[DFT (PBEsol)] one zinc atom adsorbed on a graphene sheet (remark: the same calculation in r2SCAN+rVV10 missed its lab check on metal adatoms): adsorption energy from the free atom (negative if bound) = -0.049 eV
[r²SCAN+rVV10] hydroxylated monoclinic ZrO2 (-111) surface with a bridging OH density of 4.5 nm⁻², reaction Mo(CO)6 → Mo(CO)5* + CO, surface cell area 1.33 nm²: Mo-O distance at the transition state (a bond that the reaction forms) = 2.84 Å, Mo-C distance at the transition state (a bond that the reaction breaks) = 2.60 Å, lower bound on the transition state's imaginary frequency = 149 cm-1, zero-point correction to the transition-state energy (relative to the separated reactants) = -0.01 eV
[r2SCAN meta-GGA] polar Pca2₁ phase of ZrO2 with 6.25 cat.% Te, σ = 0, Zr30Te2O64 SQS (one configuration), lowest path found for P reversal of 32 f.u., no constraint on the path (remark: not checked against measurements): switching barrier = 52.4 meV per formula unit
[B2GP-PLYP-D3(BJ)//ωB97X-D3(BJ)] the gas-phase ion-pair formation e⁻ + Al(tBu)2 → Al(tBu)⁺ + tBu⁻ + e⁻ (remark: not checked against measurements): thermochemical threshold energy at 0 K = 8.39 eV
[ωB97M-V/SMD//B3LYP-D4] rupture of the B–O bond of BF2-OSi(OH)3 (a molecular model of borosilicate glass) by the HF2⁻ anion in water, plus 3 explicit H2O, etchant conc. 1 M, proceeding associatively (remark: this method missed its lab check; no saddle was found, so a constrained structure stands in for it): electronic energy of the first transition state relative to the separated reactants (B-F forms and H transfer) = -55.4 kJ/mol, electronic energy of the second transition state relative to the separated reactants (B-O breaks and 2 H transfers) = -20.2 kJ/mol
[transition-state theory on HSE06-D3(BJ)//r²SCAN+rVV10] a-SiO2 surface, OH coverage 4.1 nm⁻², reaction O-H* + SiH3(NSi2H6) → O-SiH3* + disilazane (first ligand exchange), 1.45 nm² supercell (remark: r2SCAN+rVV10 missed its lab check on barriers; one patch of a glass that a learned potential made): log10 of the rate of crossing the barrier in s⁻¹ (from the gas at 1 Torr, per free site, 100 °C) = 1.5, log10 of the rate of crossing the barrier in s⁻¹ (from the gas at 1 Torr, per free site, 200 °C) = 1.0, log10 of the rate of crossing the barrier in s⁻¹ (from the gas at 1 Torr, per free site, 300 °C) = 0.7, log10 of the rate of crossing the barrier in s⁻¹ (from the gas at 1 Torr, per free site, 400 °C) = 0.5, log10 of the rate constant of crossing the barrier in s⁻¹ (from the adsorbed state, 100 °C) = 2.5, log10 of the rate constant of crossing the barrier in s⁻¹ (from the adsorbed state, 200 °C) = 4.3
[transition-state theory on rev-vdW-DF2//r²SCAN+rVV10] bare W(110) surface, reaction HfCl4 → HfCl3* + Cl* at a full inhibitor layer of isopropanol (bound by iPrOH → C3H7O* + ½ H2; 4.0 per nm²), 1.48 nm² slab cell, gas phase at 10 Pa (remark: not checked against measurements; from a constrained structure, not a true saddle; the inhibitors move aside, over an unknown barrier; the product can fall back, so it assumes a further step that takes 1 s; the top may be a constrained point on the way into the layer; with estimated vibrations): log10 of the net rate per site in s⁻¹, ignoring competing reactions (150 °C) = -10.5, log10 of the net rate per site in s⁻¹, ignoring competing reactions (250 °C) = -8.6, log10 of the net rate per site in s⁻¹, ignoring competing reactions (350 °C) = -8.6
[r²SCAN + T-matrix and Boltzmann transport] beta-silicon carbide, Te_C, q = +2, n_def = 1 × 10²⁰ cm⁻³, no scattering by free carriers (remark: this method missed its lab check on dopants that give free carriers; may not be converged in the phonon mesh): lattice thermal conductivity at 300 K (with only the defect's mass change) = 189 W/(m K)